## wurtzite CSi
PBE0@PBE results
computed band gap: 3.85 eV
experiment: band gap 3.2 eV (2H)

## orthorhombic titanium tin oxide TiSnO4 (Cmmm)
DFT-PBE results
remark: without LO-TO splitting
highest zone-center phonon: 740 cm-1

## trigonal Bi2SbSe3 (P3m1), with the lattice vectors of Bi2SbTe3
WC results
density of states within about 0.4 eV of the Fermi level: 0.146 states/eV per atom

## La2FeAlO6 (R-3), -1% biaxial strain in the (0001) plane
DFT-PBEsol results
computed band gap: 0.00 eV

## monoclinic C2N5Ti7 (C2/m), C2/m ordering, 48% unlike pairs
optB88-vdW results
remark: doubtful: it includes the strain energy of another functional's geometry
energy relative to the C2/m order with 52% unlike pairs: 2.752 meV/atom

## Sr3HfZr2O9 (P4/mmm)
MACE-MPA-0 (machine-learned potential) results
formation energy: -3.41 eV/atom

## Bi2Te2Se, sheet
PBE+D3(BJ) results
remark: doubtful
ionization potential: 5.36 eV

## monoclinic CoGePtSi (P2_1/m)
DFT-PBE results
density: 10.34 g/cm³
mean distance to the nearest neighbour: 2.366 Å
lattice constant a: 5.316 Å
lattice constant b: 3.514 Å
lattice constant c: 6.103 Å
β of the conventional cell: 90.41 °

## trigonal barium strontium zirconium oxide BaSr2Zr3O9 (P-3m1)
rigid-ion Morse (force field) results
lowest optical phonon at the zone centre (negative if imaginary): 30.68 cm⁻¹

## BiCl3, sheet, +1.6% uniaxial strain in its plane, at right angles to a shortest lattice vector
DFT-HSE06 results
ionization potential: 8.53 eV

## orthorhombic nickel aluminum fluoride NiAl2F9 (Cmcm)
DFT-r2SCAN results
largest spin moment on one atom: 2.210 μB

## ZrTiN2Br2 (Pmm2), on the lattice of ZrTiN2Cl2
PBE+D3(BJ) results
remark: doubtful
static dielectric constant: 35.7

## rock-salt HfN (Fm-3m), ε_biax = -1.6% in the (001) plane
DFT-PBEsol results
density of states within about 0.2 eV of the Fermi level: 0.300 states/eV per atom
mean Fermi velocity: 10.92 10⁵ m/s

## O3Br, sheet
revPBE+D3(BJ) results
electron affinity: 7.38 eV

## hexagonal BiNa6Sb (P-6m2), +1% uniaxial deformation along [0001]
PET-MAD-S 1.6 (machine-learned potential) results
remark: without LO-TO splitting
highest zone-center phonon: 194 cm-1

## double perovskite CuO6Sr2W, -3% uniaxial deformation along [100]
SevenNet-0 (machine-learned potential) results
energy relative to the unstrained cell: 5.231 meV/atom
uniaxial stress, positive in tension: -4.360 GPa

## tungsten selenide WSe2, 2D form
PBEsol+SOC results
ionization potential: 4.90 eV

## orthorhombic NbSbTe4 (Cmmm)
MACE-MPA-0 (machine-learned potential) results
remark: doubtful: it relaxed to a cell whose proportions differ from the given one's by over 8%
volume: 33.7 Å³/atom

## tetragonal platinum silicide Pt2Si (I4/mmm), +3.6% equibiaxial strain in (110), other strain components zero
DFT-PBEsol results
mean distance to the nearest neighbour: 2.525 Å
shortest distance from Pt to its first shell of neighbours: 2.525 Å
longest distance from Pt to its first shell of neighbours: 3.083 Å

## lead oxide PbO, 2D form, ε_biax = +1% in plane
DFT-PBEsol results
electron effective mass: 0.38 m_e

## InLiO (P4/mmm), +1.5% biaxial strain in the (110) plane
PET-OMAD-S (machine-learned potential) results
energy relative to the unstrained cell: 2.677 meV/atom
mean in-plane stress, positive in tension: 2.083 GPa

## orthorhombic hafnium zirconium vanadium oxide Hf2ZrVO8 (Cmmm)
DFT-PBEsol results
volume: 11.8 Å³/atom

## orthorhombic intermetallic MnFe3Ni3Co (Pmm2), at 9 GPa
DFT-PBEsol results
magnetic moment: 1.57 μB/atom

## tetragonal lead zirconium titanium oxide Pb2ZrTiO6 (P4mm)
DFT-PBEsol results
volume: 13.5 Å³/atom